formula; symmetry; case; functional; remark; result; observed
orthorhombic Tb4Ni3Rh; Pmm2, #25; -; r²SCAN; -; formation energy -0.53 eV per atom; -
hexagonal ScAlSi; P-62m, #189; (11-21) surface plane; r²SCAN; -; surface energy 1.17 J/m²; -
rhombohedral Sr3W2O9; R-3c, #167; -; HSE06, of the electrons alone, at long wavelengths; -; "birefringence 0.116; refractive index 2.029"; -
Pr2SeS2; Pnma; (100) surface; r²SCAN; -; surface energy 0.53 J/m²; -
orthorhombic In4Sb3P; Pmm2, #25; -; r²SCAN+rVV10; -; volume 32.1 Å³ per atom; -
scheelite-type LuVO4; I41/a; -; Boltzmann equation in r²SCAN; -; "share of the lattice thermal conductivity that is tunnelling between modes at 300 K by the Boltzmann equation in r2SCAN 5.73 %; ratio of the best direction's lattice thermal conductivity to the worst's at 300 K by the Boltzmann equation in r2SCAN 1.24; lattice thermal conductivity in its worst direction at 300 K by the Boltzmann equation in r2SCAN 5.42 W/(m K); mean width of the phonons, as a share of their frequency, at 300 K by the Boltzmann equation in r2SCAN 1.81 %; mean lattice thermal conductivity at 300 K by the Boltzmann equation in r2SCAN 6.30 W/(m K); mean lattice thermal conductivity in r2SCAN at 300 K in grains of 20 nm 2.92 W/(m K)"; LuVO4 (I41/amd): thermal conductivity 8 W/(m K) (single crystal, along c, undoped, approximate literature average)
stannite Cu2CdSiTe4; -; -; AMSET (on HSE06's bands); -; "mobility of electrons in the photodiode 622.9 cm²/(V s); mobility of holes in the photodiode 179.0 cm²/(V s)"; -
Sc4BiS2; Cmcm; -; r²SCAN, from the optical spectrum; -; plasma energy of the free electrons 2.10 eV; -
orthorhombic YbBr2; Pnnm, #58; -; first-order quasi-harmonic phonons in HSE06 (with r²SCAN's k-mesh correction); -; share of the positive part of the expansion at 300 K that modes with a negative Grüneisen parameter cancel, by HSE06 8 %; -
orthorhombic Li4Ba3As4; Immm, #71; (110) surface plane; r²SCAN; -; ionization potential 2.47 eV; -
rhombohedral AlS; R-3m, #166; -; HSE06+D3; -; volume 20.9 Å³ per atom; -
rhombohedral BiNi2InO6; R3, #146; -; r²SCAN+DMFT at 600 K with no U on the anions, paramagnetic, from the conductivity under 0.5 eV; as a metal, which may be false; plasma energy of the conductivity under 0.5 eV by DMFT 0.99 eV; -
TaB; Cmcm; (131) surface; r²SCAN; -; surface energy 3.62 J/m²; -
monoclinic Ga2Sb2C4N2H16S7; C2/c, #15; -; r²SCAN+rVV10; -; net magnetic moment 0.00 μB per atom; -
monoclinic AgBi2Se3Cl; C2/m, #12; temperature: 900, bands: hse06, carriers: electrons, doping: 19; r²SCAN's bands fitted to HSE06's (with spin-orbit coupling); -; band gap of the bands used, in HSE06 with spin-orbit coupling 0.59 eV; -
mitrofanovite Pt3Te4; R-3m; -; r²SCAN+D4; -; bulk modulus 62 GPa; -